When the reaction O-H* + Ru(EtCp)2 → O-Ru(EtCp)* + EtCpH (Ru(EtCp)2 = bis(ethylcyclopentadienyl)ruthenium) at a full inhibitor layer of CF3COOH (bound by CF3COOH + OH* → C2O2F3* + H2O; 3.4 per nm²), less one molecule per cell, on amorphous SiO2 with 4.1 OH/nm² (1.45 nm² cell, gas at 10 Pa) is calculated with transition-state theory on optB88-vdW//r²SCAN+rVV10 (remark: not checked against measurements; one patch of a glass that a learned potential made; the separated products may be too high; the slab has a lower form; with estimated vibrations), the Arrhenius activation energy of desorption of the gaseous product (250 °C) is 0.94 eV and the log10 of the rate constant of desorption of the gaseous product in s⁻¹ (250 °C) is 8.7.
We ran transition-state theory on optB88-vdW//r²SCAN+rVV10 on the reaction [C2H3O2]* + Mo(cht)(CO)3 → [C2H3O2]Mo(cht)(CO)2* + CO (Mo(cht)(CO)3 = tricarbonyl(cycloheptatriene)molybdenum) at a full inhibitor layer of acetic acid (bound by AcOH + NH2* → C2H3O2* + NH3; 4.3 per nm²), less one molecule per cell, on a-Si3N4 with an areal density of 4.3 per nm² for NH2 and 4.3 per nm² for NH (1.16 nm² cell, gas at 10 Pa) (remark: not checked against measurements; its edge-sharing tetrahedra may be unusually reactive; one patch of a glass that a learned potential made; the separated products may be too high; the slab has a lower form; with estimated vibrations) and found that its Arrhenius activation energy of desorption of the gaseous product (250 °C) is 0.72 eV and its log10 of the rate constant of desorption of the gaseous product in s⁻¹ (250 °C) is 6.7.
We ran transition-state theory on HSE06-D3(BJ)//r²SCAN+rVV10 on the reaction [C2H5O]* + Hf(NMe2)4 → NMe2* + [C2H5O]Hf(NMe2)3 (Hf(NMe2)4 = tetrakis(dimethylamido)hafnium) at a full inhibitor layer of ethanol (bound by EtOH + OH* → C2H5O* + H2O; 4.1 per nm²), less one molecule per cell, on amorphous TiO2 with 4.1 OH/nm² (1.46 nm² cell, gas at 10 Pa) (remark: not checked against measurements; in the adsorbed product the ligand only bridges to the surface; one patch of a glass that a learned potential made; with estimated vibrations) and found that its Arrhenius activation energy of desorption of the gaseous product (250 °C) is 1.53 eV and its log10 of the rate constant of desorption of the gaseous product in s⁻¹ (250 °C) is 7.4.
We ran transition-state theory on r²SCAN+rVV10 on the reaction O-H* + Ru(EtCp)2 → O-Ru(EtCp)* + EtCpH (Ru(EtCp)2 = bis(ethylcyclopentadienyl)ruthenium) at a full inhibitor layer of acetic acid (bound by AcOH + OH* → C2H3O2* + H2O; 3.9 per nm²), less one molecule per cell, on amorphous Ta2O5 with 4.7 OH per nm² (1.27 nm² cell, gas at 10 Pa) (remark: not checked against measurements; one patch of a glass that a learned potential made; other bonds change too; the slab has a lower form; with estimated vibrations) and found that its Arrhenius activation energy of desorption of the gaseous product (250 °C) is 1.14 eV, its log10 of the prefactor of desorption of the gaseous product in s⁻¹ (250 °C) is 19.6 and its log10 of the rate constant of desorption of the gaseous product in s⁻¹ (250 °C) is 8.7.
When the reaction O-H* + Si3H8 → O-SiH(SiH3)2* + H2 on amorphous Al2O3 with 7.2 OH per nm² (1.11 nm² cell, gas at 10 Pa) is calculated with transition-state theory on r²SCAN+rVV10 (remark: not checked against measurements; one patch of a glass that a learned potential made; other bonds change too; the slab has a lower form), the Arrhenius activation energy of desorption of the gaseous product (250 °C) is 0.03 eV, the log10 of the prefactor of desorption of the gaseous product in s⁻¹ (250 °C) is 13.3 and the log10 of the rate constant of desorption of the gaseous product in s⁻¹ (250 °C) is 13.0.
When the reaction Ru(tmm)(CO)3 → Ru(tmm)(CO)2* + CO (Ru(tmm)(CO)3 = tricarbonyl(trimethylenemethane)ruthenium) on amorphous InGaZnO4 with 6.9 OH/nm² (1.16 nm² cell, gas at 10 Pa) is calculated with transition-state theory on optB88-vdW//r²SCAN+rVV10 (remark: not checked against measurements; one patch of a glass that a learned potential made; the slab has a lower form; with estimated vibrations), the Arrhenius activation energy of desorption of the gaseous product (250 °C) is 0.15 eV and the log10 of the rate constant of desorption of the gaseous product in s⁻¹ (250 °C) is 12.5.
We ran transition-state theory on HSE06-D3(BJ)//r²SCAN+rVV10 on the reaction O-H* + MoO2Cl2 → O-MoO2Cl* + HCl at a full inhibitor layer of trimethoxy(propyl)silane (bound by Si(nPr)(OMe)3 + H* → SiC5H13O2* + CH4O; 2.5 per nm²), less one molecule per cell, on amorphous HfO2 with 6.7 OH/nm² (1.19 nm² cell, gas at 10 Pa) (remark: not checked against measurements; one patch of a glass that a learned potential made; the separated products may be too high; with estimated vibrations) and found that its Arrhenius activation energy of desorption of the gaseous product (400 °C) is 0.37 eV and its log10 of the rate constant of desorption of the gaseous product in s⁻¹ (400 °C) is 12.9.
We ran transition-state theory on rev-vdW-DF2//r²SCAN+rVV10 on the reaction [C2H5O]* + Mo(PhEt)2 → [C2H5O]Mo(PhEt)* + PhEt (Mo(PhEt)2 = bis(ethylbenzene)molybdenum) at a full inhibitor layer of ethanol (bound by EtOH → C2H5O* + ½ H2; 6.7 per nm²), less one molecule per cell, on bare TiN(100) slab (1.78 nm² cell, gas at 10 Pa) (remark: not checked against measurements; the separated products may be too high; with estimated vibrations) and found that its Arrhenius activation energy of desorption of the gaseous product (250 °C) is 0.39 eV and its log10 of the rate constant of desorption of the gaseous product in s⁻¹ (250 °C) is 12.4.
We ran transition-state theory on ωB97M-V//r²SCAN+rVV10 on the reaction O-H* + SiHCl3 → O-SiHCl2* + HCl on amorphous Si2N2O substrate exposing 1.7 NH2, 3.4 OH and 3.4 NH sites per square nanometer (1.18 nm² cell, gas at 10 Pa) (remark: not checked against measurements; its edge-sharing tetrahedra may be unusually reactive; one patch of a glass that a learned potential made; the adsorbed by-product has given its proton to another atom; the slab has a lower form) and found that its Arrhenius activation energy of desorption of the gaseous product (250 °C) is 0.57 eV and its log10 of the rate constant of desorption of the gaseous product in s⁻¹ (250 °C) is 10.6.
When the reaction C4H9S* + H2 → BuSH + H* at a full inhibitor layer of butanethiol (bound by BuSH + OH* → C4H9S* + H2O; 3.0 per nm²) on hydroxylated m-ZrO2(-111) with 4.5 × 10¹⁴ bridging OH/cm² (1.33 nm² cell, gas at 10 Pa) is calculated with transition-state theory on ωB97M-V//r²SCAN+rVV10 (remark: r2SCAN+rVV10 missed its lab check on layers' densities and losses; the reference surface relaxed to a lower form; the surface rearranged as it relaxed), the Arrhenius activation energy of desorption of the gaseous product (250 °C) is 1.17 eV and the log10 of the rate constant of desorption of the gaseous product in s⁻¹ (250 °C) is 6.4.
When the reaction C4H11OSi* + H2 → SiMe3(OMe) + H* at a full inhibitor layer of methoxytrimethylsilane (bound by SiMe3(OMe) → SiC4H11O* + ½ H2; 2.6 per nm²) on clean Mo(110) surface (1.54 nm² cell, gas at 10 Pa) is calculated with transition-state theory on rev-vdW-DF2//r²SCAN+rVV10 (remark: r2SCAN+rVV10 missed its lab check on layers' densities and losses), the Arrhenius activation energy of desorption of the gaseous product (250 °C) is 0.67 eV and the log10 of the rate constant of desorption of the gaseous product in s⁻¹ (250 °C) is 11.7.
When the reaction O-H* + MoO2Cl2 → O-MoO2Cl* + HCl on amorphous WO3 surface bearing 4.1 OH groups per square nanometer, a model of the native oxide on W metal (1.46 nm² cell, gas at 10 Pa) is calculated with transition-state theory on HSE06-D3(BJ)//r²SCAN+rVV10 (remark: not checked against measurements; one patch of a glass that a learned potential made; other bonds change too), the Arrhenius activation energy of desorption of the gaseous product (250 °C) is 0.32 eV and the log10 of the rate constant of desorption of the gaseous product in s⁻¹ (250 °C) is 12.8.